First-principles data

With r2SCAN+U shifted to the HSE06 gap, we obtain for VOF in P2₁, No. 4 a refractive index at 589 nm for light polarized at 38° to a of 2.23, a refractive index n along [010] at λ = 589 nm of 2.30 and a 589 nm refractive index for polarization 38° off the c-axis of 2.34.
Calculations on Na₄InIr₃S₈ in R3̄m, No. 166 with r2SCAN shifted to the HSE06 gap yield an ordinary-ray index of refraction at a wavelength of 589 nm of 3.05 and a refractive index n in the crystallographic c direction at λ = 589 nm of 2.57.
Calculations on NaCeSe₂ in R3̄m, No. 166 with r2SCAN+rVV10 shifted to the HSE06 gap yield an ordinary-ray index of refraction at a wavelength of 589 nm of 2.28 and a refractive index n in the crystallographic c direction at λ = 589 nm of 2.15.
Calculations on Rb₃Cd₂PdF₉ in P3̄m1, No. 164 with r2SCAN shifted to the HSE06 gap yield an ordinary-ray index of refraction at a wavelength of 589 nm of 1.57 and a refractive index n in the crystallographic c direction at λ = 589 nm of 1.56.